Computed values

We ran HSE on tetragonal ThSiSe (I4/mmm, #139) and found that its lowest optical phonon at the zone centre (negative if imaginary) is -243.5 cm⁻¹.
When C49 hafnium disilicide (biaxial ε$_∥$ = +0.5%, (010) plane) is calculated with r²SCAN, the lowest optical phonon at the zone centre (negative if imaginary) is 109.5 cm⁻¹.
When rhombohedral GaAl$_6$N$_3$P$_4$ (R3m, #160) is calculated with PET-MAD-S 1.6 (machine-learned potential), the lowest optical phonon at the zone centre (negative if imaginary) is 61.16 cm⁻¹.
When tetragonal AgHg$_2$InS$_4$ (I-42m, #121) (ε_[001] = +3%, uniaxial) is calculated with PET-MAD-S 1.6 (machine-learned potential), the lowest optical phonon at the zone centre (negative if imaginary) is 16.59 cm⁻¹.